First-principles data

Task: estimate the r2SCAN+rVV10 result for a free-standing (110) film of 5 cation layers cut from zinc blende (F-43m) ZnO (Miller indices referred to a 4.5 × 4.5 × 4.5 Å cell, clean surface) (remark: not checked against measurements).
Answer: surface stress along the cell's 3.21 Å edge (positive if tensile) -1.51 N/m, surface stress perpendicular to the cell's 3.21 Å edge (positive if tensile) -0.07 N/m and magnitude of the shear surface stress along the cell's 3.21 Å edge 0.00 N/m